Computed values

r2SCAN gives K2O2 (P-62m) an incompressibility of 37 GPa.
r2SCAN+U+rVV10 gives NiBaO₂ (Cmcm) a modulus of elasticity in shear of 35 GPa and an elastic modulus of 94 GPa.
r2SCAN predicts that a (0001)-oriented surface of Hg₂V₆Ta₃B₁₆ (R3̄m) (slab: large) has a meta-GGA (r2SCAN) adsorption energy for *O of 2.15 eV.
r2SCAN predicts that a (331)-oriented surface of InCuCoNb (F4̄3m) has a surface formation energy of 1.87 J/m^2.
r2SCAN+rVV10 gives BiCs₃S₄ (Pnma) an average volume per atom of 34.9 Å3/atom.
r2SCAN+rVV10 gives rubidium pertechnetate (Pbcn) an incompressibility of 20 GPa.
r2SCAN+rVV10 predicts that the (-121) surface of PbHg6Cd11Se6S12 (P1) has a surface formation energy of 0.40 J/m^2.
r2SCAN predicts that GaPtSi (F4̄3m) has an incompressibility of 148 GPa.
r2SCAN+rVV10 gives Ag2SnSeS2 (Cmc21) a modulus of elasticity in shear of 11 GPa and an elastic modulus of 30 GPa.
r2SCAN+D4 gives AlH₃SiCO₃ (R3̄) a density ρ of 2.08 g/cc.
r2SCAN gives RuBa₂O₃ (Immm) a maximum atomic magnetic moment μ_max of 0.98 μB, a J_s of 0.00 T and an energy of the lowest non-ferromagnetic order relative to the ferromagnetic state of -24 meV per magnetic atom.
G0W0@r2SCAN (with r2SCAN's spin-orbit coupling added) predicts that ZnKAs (P6₃/mmc) has a computed direct bandgap E_g,dir (G0W0 with SOC) of 1.39 eV and a computed difference between the direct and fundamental band gaps (G0W0+SOC) of 0.00 eV.
r2SCAN predicts that Ca₃B₂N₄ (R3̄m) has a modulus of elasticity in shear of 47 GPa and an elastic modulus of 121 GPa.
r2SCAN+U+rVV10 gives a (201)-oriented surface of Cr₄Fe₂O₁₅ (C2) a surface formation energy of 0.38 J/m^2.
r2SCAN+rVV10 gives CdBeS2 (Pna21) a density ρ of 4.08 g/cc, an energy relative to competing phases of 25 meV/atom and an E_coh per atom of 3.83 eV/atom.
r2SCAN gives magnesium germanium nitride (I4̄2d) a modulus of elasticity in shear of 87 GPa and an elastic modulus of 222 GPa.
r2SCAN gives HfZr4N5 (I4/m) a modulus of elasticity in shear of 157 GPa and an elastic modulus of 393 GPa.
r2SCAN predicts that In₃Hf₄C₂ (P3m1) (remark: the magnetic order is undecided) has a maximum atomic magnetic moment μ_max of 0.18 μB, a J_s of 0.00 T, an abs(P(E_F)) of 0.00 % and an energy of the lowest non-ferromagnetic order relative to the ferromagnetic state of -1 meV per magnetic atom.
r2SCAN gives ZnRhO3 (R-3) an average volume per atom of 10.5 Å3/atom.
HSE06 gives LuSbBr₃ (P3̄) a computed direct band gap of 1.45 eV and a computed SOC-corrected band gap of 1.14 eV.
r2SCAN gives ditantalum pentoxide (C2/m) an incompressibility of 123 GPa.
HSE06, as a correction to r2SCAN predicts that a (311̄)-oriented surface of Hf₂ThO₆ (C2/c) (remark: about 0.9 eV less on a face of like energy) has an electron affinity χ calculated with HSE06 of 1.59 eV and an ionisation potential at the HSE06 level of 7.80 eV.
r2SCAN+U gives lanthanum dimolybdate (P1̄) a modulus of elasticity in shear of 42 GPa and an elastic modulus of 109 GPa.
PBEsol gives a (011̄)-oriented surface of TiAl₃Ga₅O₁₄ (P1) a surface formation energy of 1.30 J/m^2.